Calculated properties

crystal & case & method & remark & ε(+4/+3) − E_VBM (orthorhombic Hf₀.₅Zr₀.₅O₂) [eV] & ε(+3/+2) − E_VBM (orthorhombic Hf₀.₅Zr₀.₅O₂) [eV] \\
\hline
O vacancy with added 2 H near the interface of orthorhombic Hf0.5Zr0.5O2(100) on amorphous SiO2 & 0.7 Å into the orthorhombic Hf0.5Zr0.5O2 from interface 1 & hybrid DFT (HSE06) & one site in one model; a metastable level; the passivant doesn't stay bonded at the defect; its depth differs with its charge; this method missed its lab check & 3.73 & 1.57 \\